Simulation summary

With r²SCAN, we obtain for skutterudite RuSb3 a theoretical density of 7.64 g/cm^3, an E_hull (compound itself excluded from the hull) of 69 meV/atom, a cohesive energy of 3.63 eV atom⁻¹ and a D(E_F) of 1.05 per eV per atom.
Calculations on BaS2 in C2/c, No. 15 with r²SCAN+rVV10 yield a theoretical density of 3.82 g/cm^3, an E_hull (compound itself excluded from the hull) of 6 meV/atom and a cohesive energy of 4.48 eV atom⁻¹. In the lab, it shows a density of 3.84 g/cm³ (YbS2 type, single crystal, X-ray density, X-ray diffraction).
With r²SCAN+rVV10, we obtain for gamma-AgI a theoretical density of 5.63 g/cm^3, an E_hull (compound itself excluded from the hull) of 22 meV/atom and a cohesive energy of 2.56 eV atom⁻¹. In experiments on AgI (F-43m), the density is 5.67 g/cm³ (miersite, calculated from X-ray cell). In experiments on AgI (phase not stated), the cohesive energy is 453.23 kJ/mol (enthalpy of atomisation at 298 K).
Calculations on F4IO2Ta in C2, No. 5 with r²SCAN+D4 yield a theoretical density of 5.36 g/cm^3 and an E_hull (compound itself excluded from the hull) of 53 meV/atom.
With optB86b-vdW, we obtain for OSn in P21/c, No. 14 a theoretical density of 5.69 g/cm^3 and an E_hull (compound itself excluded from the hull) of 28 meV/atom. Experiment gives OSn (P4/nmm) a density of 6.45 g/cm³ (given as specific gravity).
With r²SCAN, we obtain for Mg2IrH4 in I4/mmm a theoretical density of 5.87 g/cm^3, an E_hull (compound itself excluded from the hull) of 2 meV/atom, a cohesive energy of 3.27 eV atom⁻¹ and a D(E_F) of 0.13 per eV per atom.
With r²SCAN, we obtain for cubic Laves phase SrPd2 in Fd-3m a theoretical density of 8.23 g/cm^3, an E_hull (compound itself excluded from the hull) of -63 meV/atom, a cohesive energy of 3.99 eV atom⁻¹ and a D(E_F) of 0.32 per eV per atom. When it is measured, the density is 8.474 g/cm³ (Cu2Mg type (C15)).
Calculations on Al2LiNi in Fm-3m, No. 225 with r²SCAN yield a theoretical density of 4.00 g/cm^3, an E_hull (compound itself excluded from the hull) of -17 meV/atom, a cohesive energy of 3.83 eV atom⁻¹ and a D(E_F) of 0.24 per eV per atom.
Calculations on CoLiNbSe4 in P3m1, No. 156 with r²SCAN yield a theoretical density of 5.87 g/cm^3, an E_hull (compound itself excluded from the hull) of 52 meV/atom, a cohesive energy of 4.08 eV atom⁻¹ and a D(E_F) of 0.47 per eV per atom.
With r²SCAN+rVV10, we obtain for LiBeB4N5 in Cmcm a theoretical density of 2.16 g/cm^3 and a cohesive energy of 6.26 eV atom⁻¹.
With r²SCAN+rVV10, we obtain for Ca2AlSiH2 in R3m a theoretical density of 2.05 g/cm^3, an E_hull (compound itself excluded from the hull) of 88 meV/atom, a cohesive energy of 3.44 eV atom⁻¹ and a D(E_F) of 0.18 per eV per atom.
With r²SCAN+rVV10, we obtain for AlLiO2 in P4/nmm, No. 129 a theoretical density of 2.70 g/cm^3, an E_hull (compound itself excluded from the hull) of 159 meV/atom and a cohesive energy of 5.62 eV atom⁻¹. Experimentally, AlLiO2 (γ, P41212) has a density of 2.55 g/cm³.
Calculations on SrCaTl14 in P4/mmm with r²SCAN yield a theoretical density of 10.47 g/cm^3, an E_hull (compound itself excluded from the hull) of 23 meV/atom, a cohesive energy of 2.20 eV atom⁻¹ and a D(E_F) of 0.54 per eV per atom.
With r²SCAN+rVV10, we obtain for ClCrS in Pmn21, No. 31 a theoretical density of 3.50 g/cm^3 and a cohesive energy of 3.87 eV atom⁻¹.
Calculations on KO12Sb3Zn4 in R3, No. 146 with r²SCAN yield a theoretical density of 5.69 g/cm^3, an E_hull (compound itself excluded from the hull) of -17 meV/atom and a cohesive energy of 4.10 eV atom⁻¹.
Calculations on Br2CsH in Pnma, No. 62 with r²SCAN+rVV10 yield a theoretical density of 3.96 g/cm^3, an E_hull (compound itself excluded from the hull) of -10 meV/atom and a cohesive energy of 2.72 eV atom⁻¹.